Formula, Symmetry, Case, Theory, Remark, Result
Ga vacancy near the pseudomorphic Al0.5Ga0.5N/GaN(0001) interface, -, "1.0 Å into the Al0.5Ga0.5N from interface 2, the N face, (000-1), of GaN against Al0.5Ga0.5N, at a site bonded to 4 N, Fermi level at the VBM of GaN, against α-Ga", HISS, one site in one model; a broken-symmetry spin state; a hybrid's energy for a metal is a doubtful reference; not checked against measurements, defect formation energy in charge state +1 6.80 eV
F diffusion along the coincidence interface of Cu(111) with β-Si3N4(0001), -, "matched at 9:1 surface cells, rotated by 0°, Si3N4 strained by -0.3% and -0.3%", RPBE, the same calculation in r2SCAN missed its lab check; an idealized interface, segregation energy relative to the most stable site in bulk Cu (negative = favourable) -2.54 eV
bare Ta(110) substrate, -, "ordered monolayer of the carboxylic acid C13H10O2 (R-COOH → RCOO* + ½ H2, R = biphenyl-4-yl), 5.21 molecules/nm², 2 per cell", BEEF-vdW on rev-vdW-DF2 geometries, "this kind of calculation missed its lab check; such changes were mostly too negative; a carboxylate has bent over, and binds through its carbon too", work function shift relative to the uncoated surface -1.43 eV
hydrogen-covered germanium (001) 2×1 surface, -, "reaction SiH3CH3(g) + H* → SiH2CH3* + H2(g) (exchange with a surface group; the two bonds swap partners) at a surface Sn atom next to Ge, in-plane supercell area 2.56 nm²", transition-state theory on HSE06-D3(BJ)//r2SCAN+rVV10, not checked against measurements; a lower path may exist, "log rate (base 10, s⁻¹ per free site) with the gas at 1 Torr as the initial state, at 300 °C -13.4; log rate (base 10, s⁻¹ per free site) with the gas at 1 Torr as the initial state, at 400 °C -11.0; log rate (base 10, s⁻¹ per free site) with the gas at 1 Torr as the initial state, at 500 °C -9.2; log₁₀ of the first-order rate constant for reaction from the adsorbed state, in s⁻¹, at 300 °C -6.1; log₁₀ of the first-order rate constant for reaction from the adsorbed state, in s⁻¹, at 400 °C -3.3; log₁₀ of the first-order rate constant for reaction from the adsorbed state, in s⁻¹, at 500 °C -1.3"
Ni(CH2CHCH2)2* → Ni(CH2CHCH2)* + CH2CHCH2* on N(CH3)2-precovered (2.6 nm⁻²) Ni/Si-terminated NiSi(111), -, slab cell with a surface area of 1.16 nm², harmonic transition-state theory on rev-vdW-DF2, "this method missed its lab check on clean surfaces' barriers; the layer rearranges into a higher form than its reference, and a lower one may exist; no saddle was found on the path; may be too fast, as any rise to the separated fragments isn't counted", log10 of the forward rate constant in s⁻¹ at 200 °C 8.8; log10 of the forward rate constant in s⁻¹ at 300 °C 9.5; log10 of the forward rate constant in s⁻¹ at 400 °C 10.0
NH3* + F* -> NH2* + HF* on Rh (100), -, -, harmonic transition-state theory on r2SCAN+rVV10//rev-vdW-DF2, the same calculation in rev-vdW-DF2 missed its lab check on barriers; a lower minimum lies just before the saddle, "log10(k_f/s⁻¹) at 200 °C, per site at unit coverages 5.8; log10(k_f/s⁻¹) at 300 °C, per site at unit coverages 6.8; log10(k_f/s⁻¹) at 400 °C, per site at unit coverages 7.5"
cubic scandium oxide, No. 206, "F_O-Zr_Sc pair, lowest formation energy configuration for each q", r2SCAN meta-GGA, not checked against measurements, "Ω_rel at q = 0 7.2 Å3; minimum dE_f/dε over defect orientations for biaxial tensile strain in the (001) plane, charge state 0 -98 meV/%; max. slope of formation energy vs. (001) biaxial tensile strain across orientational variants of the defect, charge 0 -86 meV/%; strain derivative of the defect formation energy for uniaxial stress along [110] (tensile strain positive), charge state 0, minimum over defect orientations -49 meV/%; strain sensitivity of the defect formation energy under [110] uniaxial tensile stress, signed maximum over orientations (q = 0) -17 meV/%"
"Cl/Si(100)-(2×1) (two Cl per dimer, one on each atom)", -, "one impact of a neutral 50 eV Xe atom, normal incidence, aim point 0.1 Å from the highest-lying Si, line–atom distances 0.75 Å (Cl, 1.9 Å above top) and 0.10 Å (Si, at top), 0 K slab, depth = distance below the highest host atom, negative when above", r2SCAN molecular dynamics, "one trajectory, not a mean", substrate kinetic energy E_k at 55.3 fs 25.97 eV; substrate kinetic energy E_k at 182.7 fs 9.69 eV; substrate kinetic energy E_k at 365.7 fs 9.12 eV; substrate kinetic energy E_k at 560.7 fs 9.51 eV; substrate kinetic energy E_k at 812.7 fs 7.51 eV
amorphous Ta2O5 with 4.7 OH per nm², -, "C atom (bonded to 2 H, O and C) of intact adsorbed EtOH, coverage 0.79 per nm²", PBEsol ΔSCF on r2SCAN+rVV10 geometries, "its lab check passed, but had no case like this; one small patch, and a learned potential made the glass; the surface is metastable, as it has a lower form", "C 1s core-level binding energy (CLBE, from the surface's pre-adsorption vacuum level, aligned to one measured peak) 291.30 eV"
Ru(10-10) + 26.2 H/nm² (adsorbed on the bare surface), -, 0.92 nm² slab cell, RPBE//r2SCAN+rVV10, r2SCAN+rVV10 missed its lab check on level shifts; r2SCAN+rVV10's magnetism here may be an artefact, Φ 4.73 eV; work function change relative to the unmodified surface 0.16 eV
reaction TaCp2* → Ta(cyclo[CCHCHCHCH])(Cp)* + H* on N-terminated ε-TaN(10-11), -, -, harmonic transition-state theory on RPBE//rev-vdW-DF2, "an adsorbate's ring lies on the surface, and has nearly left its metal; the barrier may be too low, as DFT didn't follow the whole path; the barrier may be far too high, as the path may not begin at the reactant's lowest pose", "log10 of the reverse rate constant in s⁻¹ at 300 °C, per site at unit coverages -1.6"
bare GaN(10-10), -, "C atom (in CH3; bonded to 3 H, and to Ga of the surface; one of 2 alike) of reacted AlMe3 (split into CH3Al (on Ga and N) and 2 × CH3 (on Ga)), coverage 1.01 per nm²", r2SCAN on r2SCAN+rVV10 geometries, other products may be lower, "Bader atomic charge q(C) in the electronic ground state -0.43 e; Bader atomic charge q(C) in the core-hole final state, hole charge counted -1.23 e; Bader electron gain ΔN of the adsorbate in response to core ionization (overestimates the transferred charge) 0.37"